Simulation summary

a-InGaZnO (In:Ga:Zn = 2:1:2), Ga atom (bonded to 5 O; 3.69 Å from the defect) at interstitial H (charge -1; as H on metal; nearest metals Zn at 1.5 Å, Zn at 1.9 Å, Zn at 2.3 Å, In at 2.7 Å and Zn at 3.3 Å) by LAK on r2SCAN geometries (remark: such values missed their lab check; a learned potential made the glass; usually not the lowest form at this charge; includes a lasting rearrangement of the glass) → quadrupole coupling C_Q of ⁷¹Ga -11.7 MHz
the reaction AlCl3* + RhCl3* → AlCl4* + RhCl2* on Al/Rh-terminated RhAl(110) by optB88-vdW//rev-vdW-DF2 (remark: the same calculation in rev-vdW-DF2 missed its lab check; close to its periodic image, so may depend on the cell's size; an earlier saddle may be higher; further bonds break past the saddle; the top lies below the separated reactants or products) → activation barrier from the separately adsorbed reactants -0.04 eV
SiH4/fluorinated rutile-SnO2(110) (F_t 4.7 nm⁻², F_br 4.7 nm⁻²), not dissociated, surface concentration 0.78E14 cm-2 by r2SCAN+rVV10 (remark: at best metastable, as a reacted form is lower in r2SCAN+rVV10) → deformation energy of the surface 0.00 eV, deformation energy of the adsorbate 0.00 eV, interaction energy of the deformed adsorbate and surface -0.22 eV, nonlocal dispersion term of the adsorption energy -0.13 eV, zero-point energy change on adsorption 0.04 eV, highest harmonic wavenumber of the adsorbate 2263 cm-1
surface reaction CH3NC_ads → CH2NC_ads + H_ads on single-crystal Cu(111) by optB88-vdW//rev-vdW-DF2 (remark: not checked against measurements) → reaction energy (each species adsorbed separately) 0.85 eV
wurtzite ZnO in P63mc, As on O's site, charge +1, spin 1, about C1 symmetry, nucleus: O with 4 Zn at 1.92 to 1.99 Å, 3.34 Å from the atom with the most spin by HSE → principal ¹⁷O hyperfine value (smallest in size) -4.87 MHz, principal ¹⁷O hyperfine value (middle in size) -4.96 MHz, principal ¹⁷O hyperfine value (largest in size) -19.9 MHz, core-polarization part of the isotropic ¹⁷O hyperfine coupling 4.09 MHz
4H-carborundum, Nb atom occupying a C lattice site (NbC), 4H phase, Nb displaced from the quasi-cubic C site on relaxation, +1 charge state, 1×10²⁰ defects per cm³, without phonon-electron scattering, isotropic average by PBEsol (partly with r2SCAN force constants) + T-matrix and Boltzmann transport (remark: the same calculation in r2SCAN missed its lab check on dopants that give free carriers; the defect's scattering is probably a little low; from a small supercell, whose images affect the defect strongly) → lattice thermal conductivity at 200 K 198 W/(m K), lattice thermal conductivity at 400 K 93.2 W/(m K), lattice thermal conductivity at 600 K 66.5 W/(m K)
the reaction COOH* → COH* + O* on Pt(111) by r2SCAN+rVV10//rev-vdW-DF2 (remark: the same calculation in rev-vdW-DF2 missed its lab check) → activation barrier from the adsorbed reactant 2.23 eV
tetragonal (P42/nmc) Hf0.5Zr0.5O2 with Ba on 6.25% of the cation sites and compensating vacancies on 3.12% of the O sites, clamped to the polar phase's (111) plane at -2% biaxial strain, in its own lowest orientation, one quasi-random Hf15Zr15Ba2O62 cell by r2SCAN+rVV10 (remark: the tetragonal cell is distorted, and is tetragonal only on average) → mean Bader charge of Ba 1.55 e, mean Bader charge of Hf 2.72 e, mean Bader charge of Zr 2.68 e, mean Bader charge of O -1.36 e
OH-terminated amorphous HfO2 (6.7 OH nm⁻²), reaction O-H* + HfCl4 → O-HfCl3* + HCl at a full inhibitor layer of HCOOH (bound by HCOOH + OH* → CHO2* + H2O; 6.7 per nm²), less one molecule per cell,, in-plane cell area 1.19 nm² by optB88-vdW//r2SCAN+rVV10 (remark: not checked against measurements; one patch of a glass that a learned potential made; other bonds change too) → reaction energy (from the separated reactants to the separated products) -0.02 eV
insertion SiH2I2(g) + SiH2(g) → SiH2ISiH2I(g) by ωB97X-D3(BJ) → Hirshfeld charge on the Si at the reaction site in the product 0.19 e
alpha-quartz silicon(IV) oxide, F_i diffusion, path: the lowest for long-range travel along one line, charge -1 by r²SCAN (remark: a rival form or path lies close; not checked against measurements) → migration volume (positive if pressure raises the barrier) -5.2 Å³, slope of the migration barrier with tensile biaxial strain in the (001) plane 46 meV/%, slope of the migration barrier with tensile strain under uniaxial stress along [100] (minimum over orientations) -6 meV/%, slope of the migration barrier with tensile strain under uniaxial stress along [100] (maximum over orientations) 32 meV/%
rock-salt MgO with 1 Be for Mg in 16 formula units, (001) film at -1% biaxial strain, space group Cm, pseudocubic axes a ≤ b by LDA (remark: the same calculation in PBEsol on the r2SCAN+rVV10 structure missed its lab check) → optical permittivity along a 3.11, optical permittivity along b 3.11, optical permittivity along c 3.14
SiClCH3 adsorbed on Si-terminated C54-TiSi2(111) by RPBE//rev-vdW-DF2 (remark: the same calculation in rev-vdW-DF2 missed its lab check) → formation energy (against CH4(g), SiH4(g), HCl(g) and H2(g)) -0.33 eV
gaseous Sb(NMe2), name: (dimethylamido)antimony by ωB97M-V//ωB97X-D3(BJ) (remark: not checked against measurements; a ground state's spin is unsure) → vertical ionization energy 6.96 eV, adiabatic ionization energy 6.85 eV, vertical electron affinity 0.95 eV, adiabatic electron affinity 1.07 eV
Ca3Ga5 in No. 63, structure optimized with r2SCAN, axes chosen so that c > b > a by HSE → product ρλ of resistivity and mean free path (constant mean free path, along a) 17.8 ×10⁻¹⁶ Ω m², product ρλ of resistivity and mean free path (constant mean free path, along b) 65.4 ×10⁻¹⁶ Ω m², product ρλ of resistivity and mean free path (constant mean free path, along c) 46.1 ×10⁻¹⁶ Ω m², product ρλ of resistivity and mean free path (constant mean free path, from the conductivity's mean over directions) 32.2 ×10⁻¹⁶ Ω m²
β-gallia, Fe atom occupying a Ga lattice site (FeGa), Ga site surrounded by 6 O atoms averaging 2.00 Å away, m_tot(q = +1) = 4 μB, m_tot(q = 0) = 5 μB by DD-r2SCAN (remark: the spin is unsure) → mass-weighted displacement ΔQ between the charge states (+1/0) 2.07 amu^½ Å, largest displacement of an atom between the charge states (+1/0) 0.15 Å
wurtzite AlN containing 16.7 at.% lanthanum relative to total cations, (0001) film, -3% biaxial strain, one Al40La8N48 SQS by r²SCAN (remark: not checked against measurements) → lattice constant a 3.153 Å, lattice constant c 5.304 Å
gaseous BCl3(SMe2) by PBE0-D3(BJ) → B-Cl distance (centre to ligand) 1.823 Å, B-S distance (centre to ligand) 1.997 Å, intrinsic atomic orbital charge on the central B -0.01 e, Bader charge on the central B 1.92 e
clean TiN(100), reaction MeSH → SMe* + H* (by S-H scission, on the surface's metal atoms; MeSH = methanethiol), 10 Pa gas pressure, 1.16 nm² cell by transition-state theory on r2SCAN+rVV10 (remark: this method missed its lab check on sticking probabilities; a structure isn't fully relaxed) → Arrhenius activation energy of the reaction from the adsorbed state (250 °C) 0.46 eV, log10 of the prefactor of the reaction from the adsorbed state in s⁻¹ (250 °C) 12.5, log10 of the rate constant of the reaction from the adsorbed state in s⁻¹ (250 °C) 8.1, log10 of the reverse rate constant in s⁻¹ (250 °C) 4.0, log10 of the reaction probability per collision (250 °C) -1.3
gas-phase dissociation Hacnac → CH3NHC(CH3)CHCO + CH3, parent molecule: 4-methylamino-3-penten-2-one by r2SCAN-D4//ωB97X-D3(BJ) (remark: not checked against measurements) → bond dissociation energy at 0 K 3.39 eV
gas-phase dissociative electron attachment e⁻ + Mg(vinyl)2 → Mg(vinyl) + C2H3⁻ by CCSD(T)//ωB97X-D3(BJ) (remark: not checked against measurements) → thermochemical threshold energy at 0 K 2.45 eV
isolated As⁰–Pb⁰ atom pair, ΔE = E_pair − ΣE_atom, lowest electronic state identified by scalar-relativistic LDA (remark: not checked against measurements) → interaction energy (0.35 Å apart) 9290.4 eV, interaction energy (0.4 Å apart) 6416.2 eV, interaction energy (0.45 Å apart) 4533.0 eV, interaction energy (0.5 Å apart) 3230.7 eV, interaction energy (0.6 Å apart) 1721.3 eV, interaction energy (0.7 Å apart) 991.4 eV
amorphous In-Ga-Zn oxide (In:Ga:Zn = 10:1:1), 6 Ga atoms, defect-free, quenched sample 2 by LAK on r2SCAN geometries (remark: such values missed their lab check; a learned potential made the glass) → mean size of the quadrupole coupling C_Q of ⁷¹Ga (over all) 13.6 MHz, mean size of the quadrupole coupling C_Q of ⁷¹Ga (over the 3 bonded to 4 O) 14.1 MHz, mean size of the quadrupole coupling C_Q of ⁷¹Ga (over the 3 bonded to 5 O) 13.1 MHz
the gas-phase dissociative ionization e⁻ + Si(O)MeCl → SiMeCl + O⁺ + 2 e⁻ by B2GP-PLYP-D3(BJ)//ωB97X-D3(BJ) (remark: not checked against measurements) → thermochemical threshold energy at 0 K 19.80 eV
a 4-atom Ni cluster on graphene, lowest form found, unreacted with the surface by rev-vdW-DF2 (remark: the same calculation in r2SCAN+rVV10 missed its lab check; the program warned about an electronic state) → binding energy per atom against free atoms (positive if bound) 2.69 eV
OH-terminated amorphous Al2O3 (7.2 OH nm⁻²), reaction O-H* + MoO2Cl2 → O-MoO2Cl* + HCl at a full inhibitor layer of methanethiol (bound by MeSH + OH* → CH3S* + H2O; 4.5 per nm²), less one molecule per cell,, 10 Pa gas pressure, 1.11 nm² cell by transition-state theory on rev-vdW-DF2//r2SCAN+rVV10 (remark: not checked against measurements; an unconfirmed saddle; one patch of a glass that a learned potential made; the slab has a lower form; with estimated vibrations) → log10 of the rate constant of the reaction from the adsorbed state in s⁻¹ (400 °C) 2.8
AlH2I* dissociation to AlHI* + H* on the NiAl(110) surface exposing both Al and Ni by RPBE//rev-vdW-DF2 (remark: the top lies below the separated reactants or products) → activation barrier from the adsorbed reactant -0.01 eV, energy of the transition state relative to the gas-phase reactant -1.48 eV
a-InGaZnO (In:Ga:Zn = 2:1:1), Zn atom (bonded to 4 O; 1.97 Å from the defect) at an O vacancy (charge 0; the missing O was bonded to 1 In, 1 Ga and 1 Zn; nearest metals Ga at 1.5 Å, In at 1.7 Å, Zn at 2.0 Å, Ga at 3.1 Å and Zn at 3.5 Å) by HSE06 on r2SCAN geometries (remark: such values missed their lab check; a learned potential made the glass) → quadrupole coupling C_Q of ⁶⁷Zn -21.5 MHz
the reaction CHC* → C2* + H* on Si-terminated hexagonal MoSi2(10-11) by optB88-vdW//rev-vdW-DF2 (remark: not checked against measurements) → reaction energy (each species adsorbed separately) 0.99 eV
θ-TaN(0001) with a full layer of NH in the next N sites and adsorbed H2O, not dissociated, surface concentration 1.12E14 cm-2 by r2SCAN+rVV10 (remark: an idealized termination) → shortest hydrogen bond (O-H···N, from the adsorbate's H to the acceptor) 2.33 Å, largest change in O-H bond length on adsorption 0.010 Å
Rh adatom on Rh(111), 1.5% biaxial tension by transition-state theory on RPBE with PBEsol's prefactor (remark: not checked against measurements; functionals disagree on its spin; only a scale, as the barrier is under 3 kT) → rate per path of hopping in the easiest direction (400 °C) 1.7e+11 s⁻¹
cubic Laves phase LuIr2, geometry optimized at the r²SCAN level by LAK + Boltzmann transport with a constant relaxation time (remark: the same calculation in r2SCAN missed its lab check on Hall coefficients for a constant mean free path; the mean Hall coefficient's sign depends on the scattering that is assumed) → ordinary weak-field Hall coefficient at 295 K (negative if electron-like) -3.26 ×10⁻¹⁰ m³/C